At the DFT (PBEsol) level, the point defect V(Cr)^{0} (4-fold site) in triclinic RbCrCl3 (P-1, #2) (periodic cell with 30 atoms) (remark: not the ground state; doubtful: it relaxed to a cell whose proportions differ from the given one's by over 8%) shows a M_tot per cell of 18 μ_B and a maximum atom-resolved spin moment of 3.446 μ_B.
At the HSE06 hybrid DFT level, the point defect Ge(P) (site 4 of 8) in monoclinic ordered Ta0.375Nb0.625P (Cm, #8) (1 out of 16) shows a density of electronic states g(E) within roughly 0.4 eV on either side of the Fermi level of 0.187 states/eV per atom.
At the r2SCAN meta-GGA level, a two-dimensional structure of monoclinic ordered PtS0.5Se1.5 (Cm, #8) (2-layer stack) shows a computed band gap Eg of 0.7 eV.
According to MS0, Hf3Sn2S5Se5 (P3m1) has a computed largest Eg near the Fermi energy of 0.639 eV and a computed gap between the highest occupied and lowest unoccupied levels of 0.639 eV.
According to r2SCAN meta-GGA, a (110) slab of tetragonal La3Cu2Zn (P4/mmm, #123) (5.1 Å slab) (remark: doubtful) has a density of electronic states g(E) within roughly 0.2 eV on either side of the Fermi level of 1.196 states/eV per atom.
According to HISS, rhombohedral Ti8PbSi3N4 (R-3m, #166) has a computed band gap Eg of 0.0 eV.
According to DFT-LDA, a (11-20) slab of C40 tantalum digermanide (4.1 Å slab) (remark: doubtful: it includes the strain energy of another functional's geometry) has a surface energy of 1.7 J m-2.
At the HSE06 hybrid DFT level, the point defect Li(Se)^{0} (3-fold site) in monoclinic Cs2Li2ThSe4 (C2/m, #12) (periodic cell with 27 atoms) shows a computed largest Eg near the Fermi energy of 1.379 eV, a computed gap between the highest occupied and lowest unoccupied levels of 0.756 eV, a M_tot per cell of 1 μ_B and a maximum atom-resolved spin moment of 0.232 μ_B.
According to HISS, a (010) slab of monoclinic TiTa2Se4 (C2/m, #12) (8.5 Å slab) has a total magnetic moment per atom of 0.2 Bohr magnetons per atom.
At the DFT-LDA level, a (0001)-oriented film of Mg2CuAl (~13 Å thick, indexed on the ordered crystal's axes, outermost Mg replaced by Cd) (remark: doubtful: the cell isn't fully relaxed) shows a work function Φ of 4.0 eV.
According to r2SCAN+rVV10, CuAlSSe (I212121) has a computed largest Eg near the Fermi energy of 1.824 eV and a computed gap between the highest occupied and lowest unoccupied levels of 1.824 eV.
According to DFT (PBEsol), orthorhombic La3Cu4Al2In2 (Fmm2, #42) has a crystallographic density Dx of 6.825 g/cm^3, an average nearest-neighbor distance ⟨dNN⟩ of 2.631 angstrom, a cell parameter a of 10.71 angstrom, a b-axis length of 11.12 angstrom, a unit-cell edge length c of 7.797 angstrom and an average distance d_avg from Al to the 4 nearest atoms of 2.502 angstrom.
At the PBEsol+SOC level, the (100) surface of TiCo2Al (Imm2) (4.6 Å film) shows a total magnetic moment per atom of 0.3 Bohr magnetons per atom.
According to r2SCAN meta-GGA, cubic Ba4SrSn3O12 (Im-3m, #229) has a cell parameter a of 8.545 angstrom.
According to r2SCAN+rVV10, the point defect Bi(Fe) (site 1 of 3) in rhombohedral FeGa (R-3m, #166) (1 out of 13) has a density of electronic states g(E) within roughly 0.4 eV on either side of the Fermi level of 0.492 states/eV per atom, a spin polarization near EF of -38.26 %, a M_tot per cell of 28.28 μ_B and a maximum atom-resolved spin moment of 2.604 μ_B.
At the rMS-RPBEl level, the (001) surface of ZrNbSn (I4/mmm) (15.4 Å film) shows a work function Φ of 3.4 eV.